With ωB97M-V/SMD//B3LYP-D4, we obtain for HF2⁻-mediated Si–O bond scission in the SiO2 model cluster Si(OH)2F-OSi(OH)3 in water (2 added explicit waters, c(etchant) = 1 mol/L, along the associative path) (remark: this method missed its lab check) a relative electronic energy of the pre-reactive complex (separated reactants set to zero) of -79.8 kJ mol⁻¹, a ΔE‡_el (separated reactants → TS1, Si-F bond formation) of -53.1 kJ mol⁻¹, an Eel(adduct intermediate) − Eel(separated reactants) of -77.9 kJ mol⁻¹, a ΔE(TS2, Si–O cleavage + H transfer) vs. separated reactants of -47.6 kJ mol⁻¹ and an Eel(product complex) − Eel(separated reactants) of -98.6 kJ mol⁻¹.

With ωB97M-V/SMD//B3LYP-D4, we obtain for the aqueous-phase oxidation by the ClO⁻ anion of the Si-Si bond in SiHF-Si on a silicon (100) surface modeled by an edge of a ten-atom silicon cage with H termination (microsolvated by 3 additional H2O, c(etchant) = 1 mol/L, oxidation in multiple steps) (remark: this method missed its lab check) a relative electronic energy of the pre-reactive complex (separated reactants set to zero) of -43.1 kJ mol⁻¹, a ΔE‡_el (separated reactants → TS1, Si-O bond formation) of -37.5 kJ mol⁻¹, an Eel(adduct intermediate) − Eel(separated reactants) of -83.3 kJ mol⁻¹, an electronic energy of the second transition state relative to the separated reactants (Si-O forms, Si-Si breaks and O-Cl breaks) of -50.0 kJ/mol and an Eel(product complex) − Eel(separated reactants) of -538.4 kJ mol⁻¹.

With ωB97M-V/SMD//B3LYP-D4, we obtain for the cleavage of the Si-N bond in Si(NH2)3-NH2 (a Si3N4 model cluster) by aqueous F⁻ (etchant 1 mol dm⁻³, 1 additional explicit solvent water, associative mechanism) (remark: this method missed its lab check; with so few waters the separated reactants lie too high, so the etchant seems too reactive) a relative electronic energy of the pre-reactive complex (separated reactants set to zero) of -28.7 kJ mol⁻¹, a ΔE‡_el (separated reactants → TS1, Si-F bond formation) of 2.2 kJ mol⁻¹, a ΔE_elec of the first intermediate (adduct) vs. separated reactants of -20.9 kJ mol⁻¹, an electronic energy of the second transition state (hydrogen transfer) with respect to the isolated reactants of -11.3 kJ mol⁻¹, a ΔE_elec of INT2 (adduct) vs. separated reactants of -21.7 kJ mol⁻¹ and a ΔEel of the Si–N bond-breaking transition state TS3 vs. separated reactants of 12.3 kJ mol⁻¹.

With ωB97M-V/SMD//B3LYP-D4, we obtain for the aqueous cleavage of the Si-O bond of Si(OH)F2-OH by HF2⁻ with NH4⁺ (extra explicit H2O: 3, etchant: 1 mol/L, preassociated, mechanism: associative) (remark: this method missed its lab check) a relative electronic energy of the pre-reactive complex (separated reactants set to zero) of -50.0 kJ mol⁻¹, a ΔEel(separated reactants → TS1, Si–F formation + H transfer) of -37.0 kJ mol⁻¹, a ΔE_elec of the first intermediate (adduct) vs. separated reactants of -70.8 kJ mol⁻¹, an electronic energy of the second transition state (hydrogen transfer) with respect to the isolated reactants of -55.3 kJ mol⁻¹, a ΔE_elec of INT2 (adduct) vs. separated reactants of -56.5 kJ mol⁻¹ and a ΔEel of the Si–O bond-breaking transition state TS3 vs. separated reactants of -35.5 kJ mol⁻¹.

Calculations on the aqueous oxidation of the Si-C bond of Si(OH)2F-CH3 (a cluster model of a low-k organosilicate) by H2O2 with F⁻ (3 further explicit waters, etchant at 1 mol/L, its parts already together, multistep oxidation) with ωB97M-V/SMD//B3LYP-D4 (remark: this method missed its lab check) yield a relative electronic energy of the pre-reactive complex (separated reactants set to zero) of -54.6 kJ mol⁻¹, an electronic energy of TS1 (Si–O bond formation and 2 H transfers) relative to the separated reactants of 7.1 kJ mol⁻¹, an Eel(adduct intermediate) − Eel(separated reactants) of -2.9 kJ mol⁻¹ and an Eel(product complex) − Eel(separated reactants) of -386.9 kJ mol⁻¹.

Calculations on the aqueous cleavage of the Si-O bond of Si(OH)3-OSi(NH2)3 (a cluster model of silicon oxynitride) by HF (3 further explicit waters, etchant at 1 mol/L, associative path) with ωB97M-V/SMD//B3LYP-D4 (remark: this method missed its lab check) yield a relative electronic energy of the pre-reactive complex (separated reactants set to zero) of -80.6 kJ mol⁻¹, a ΔE‡_el (separated reactants → TS1, Si-F bond formation) of -47.7 kJ mol⁻¹, an Eel(adduct intermediate) − Eel(separated reactants) of -81.9 kJ mol⁻¹, an electronic energy of the silicon–oxygen bond cleavage transition state (TS2) referenced to the infinitely separated reactants of -44.5 kJ mol⁻¹ and an Eel(product complex) − Eel(separated reactants) of -59.8 kJ mol⁻¹.

Calculations on the aqueous oxidation of the Si-H bond of Si-H at a corner of a ten-atom cage cut from silicon and capped with H, as on a (111) face (a cluster model of silicon) by ClO⁻ (microsolvated by 3 additional H2O, c(etchant) = 1 mol/L, oxidation in multiple steps) with ωB97M-V/SMD//B3LYP-D4 (remark: this method missed its lab check) yield a relative electronic energy of the pre-reactive complex (separated reactants set to zero) of -37.6 kJ mol⁻¹, a ΔE‡_el (separated reactants → TS1, Si-O bond formation) of -11.6 kJ mol⁻¹, an Eel(adduct intermediate) − Eel(separated reactants) of -21.2 kJ mol⁻¹, an electronic energy of the second transition state relative to the separated reactants (H-O forms, Si-H breaks and O-Cl breaks) of 33.4 kJ/mol and an Eel(product complex) − Eel(separated reactants) of -440.8 kJ mol⁻¹.

Calculations on the reaction of H3PO4 with Si(OH)F2–OSiH3 (model compound for SiO2) that cleaves the Si–O linkage in aqueous solution (4 added explicit waters, c(etchant) = 1 mol/L, along the associative path) with ωB97M-V/SMD//B3LYP-D4 (remark: this method missed its lab check) yield a relative electronic energy of the pre-reactive complex (separated reactants set to zero) of -49.3 kJ mol⁻¹, a ΔE‡_el (separated reactants → TS1, Si-O bond formation) of -30.8 kJ mol⁻¹, a ΔE_elec of the first intermediate (adduct) vs. separated reactants of -48.4 kJ mol⁻¹, an electronic energy of the second transition state (hydrogen transfer) with respect to the isolated reactants of -22.3 kJ mol⁻¹, a ΔE_elec of INT2 (adduct) vs. separated reactants of -25.1 kJ mol⁻¹ and a ΔEel of the Si–O bond-breaking transition state TS3 vs. separated reactants of -16.9 kJ mol⁻¹.

With ωB97M-V/SMD//B3LYP-D4, we obtain for the aqueous cleavage of the Si-C bond of Si(OSiH3)2(OH)-CH3 (a cluster model of a low-k organosilicate) by H3PO4 (3 further explicit waters, etchant at 1 mol/L, direct path with no adduct) (remark: this method missed its lab check) a relative electronic energy of the pre-reactive complex (separated reactants set to zero) of -41.4 kJ mol⁻¹, an electronic energy of the transition state relative to the separated reactants, Si-O forms, Si-C breaks and 3 H transfers of 116.6 kJ mol⁻¹ and an Eel(product complex) − Eel(separated reactants) of -129.5 kJ mol⁻¹.

Calculations on acidic hydrolytic cleavage of the Ge-Ge linkage in the Ge cluster model Ge(GeH3)2(OH)-GeH3 with aqueous H3O⁺ (explicit solvation by 3 extra waters, 1 molar etchant, direct channel, not via an adduct) with ωB97M-V/SMD//B3LYP-D4 (remark: this method missed its lab check; probably too high, as the hydronium must stay beside the bond) yield a relative electronic energy of the pre-reactive complex (separated reactants set to zero) of -54.5 kJ mol⁻¹, an electronic energy of the transition state relative to the separated reactants (Ge-O forms, Ge-Ge breaks and H transfer) of 105.4 kJ/mol and an Eel(product complex) − Eel(separated reactants) of -34.2 kJ mol⁻¹.

Calculations on OH⁻-mediated Si–Ge bond scission in the SiGe model cluster SiH2(GeH3)-GeH3 in water (etchant 1 mol dm⁻³, 1 additional explicit solvent water, associative mechanism) with ωB97M-V/SMD//B3LYP-D4 (remark: this method missed its lab check; with so few waters the separated reactants lie too high, so the etchant seems too reactive) yield a relative electronic energy of the pre-reactive complex (separated reactants set to zero) of -13.9 kJ mol⁻¹, a ΔE‡_el (separated reactants → TS1, Si-O bond formation) of -9.3 kJ mol⁻¹, a ΔE_elec of the first intermediate (adduct) vs. separated reactants of -49.4 kJ mol⁻¹, an electronic energy of the silicon–germanium bond cleavage transition state (TS2) referenced to the infinitely separated reactants of -35.7 kJ mol⁻¹, an electronic energy change from the isolated reactants to the second intermediate (bond cleaved, center bearing a new group) of -64.3 kJ mol⁻¹ and an electronic energy of TS3 (H transfer) relative to the separated reactants of -33.0 kJ mol⁻¹.